Simulation summary

Pd5AlSb (Pnma)
functional: r²SCAN
theoretical band gap: 0.0 eV

LaNiSi2 (Cmcm)
functional: r²SCAN
formation energy: -0.8 eV/atom

BCLa₂(512̄) (C2/m)
functional: r²SCAN
work function: 2.4 eV

beta-Hf₂O₉P₂
functional: r²SCAN
formation energy: -3.1 eV/atom

L12 Ir₃U
functional: Meep, on r2SCAN
wire-grid extinction ratio at 193 nm: 21.7 dB
wire-grid transmittance at 193 nm: 45 %

strontium iron oxide SrFeO₄ (I4₁/a), temperature: 300
functional: Boltzmann equation in the hybrid HSE06
mean width of the phonons, as a share of their frequency, at 300 K by the Boltzmann equation in HSE06: 3.84 %
share of the lattice thermal conductivity that is tunnelling between modes at 300 K by the Boltzmann equation in HSE06: 20.25 %

cadmium gallium oxide Cd₄Ga₂O₇ (P6₃/mmc)
functional: r²SCAN
highest vibration at Γ, without the longitudinal shift: 577 cm⁻¹

tantalum nitride Ta₅N₆ (P6₃/mcm)
functional: Eliashberg theory (on r2SCAN's linear response, with PBEsol's spin-orbit correction)
coherence length without defects in r2SCAN, with any correction for spin-orbit coupling: 9 nm
product of λ and the phonons' mean square energy in r2SCAN, with any correction for spin-orbit coupling: 1553 meV²
logarithmic mean energy of the phonons that couple in r2SCAN, with any correction for spin-orbit coupling: 20.8 meV

ordered Cs₀.₅Rb₀.₅SH (I4/m)
functional: PBEsol, with HSE06's band energies
remark: not converged
size of the Seebeck coefficient with 10¹⁸ electrons per cm³, by that model: 360 μV/K

Cr2F5 (C2/c)
functional: r2SCAN+U
gain of a non-collinear order over the lowest collinear one: 0.4 meV per magnetic atom
gain of a non-collinear order with the crystal held: 0.0 meV per magnetic atom
gain of a non-coplanar order over the lowest flat or collinear one: 0.0 meV per magnetic atom
gain of the lowest order found, collinear or not, over the try's own: 0.4 meV per magnetic atom
angle between the nearest spins that lie on no one line: 20 °
net moment per magnetic atom with spins free to turn: 0.00 μB

chalcopyrite As₂BeSi
functional: HSE
net magnetic moment: 0.0 μB/atom

rubidium sodium chromium oxide RbNaCrO₄ (P31c)
functional: r²SCAN
theoretical band gap: 3.4 eV

zirconium manganese silicide ZrMnSi (Pnma)
functional: r²SCAN
formation energy: -0.8 eV/atom

Bi₂IO₄Y (P4/mmm)
functional: HSE
theoretical band gap: 2.3 eV

yttrium hafnium nitride YHfN₂ (R3̄m)
functional: Meep, on r2SCAN
wire-grid extinction ratio at 365 nm: 5.8 dB
wire-grid transmittance at 365 nm: 80 %

intermetallic LiMg₃Ga₃(132) (Cmcm)
functional: r²SCAN
work function: 3.9 eV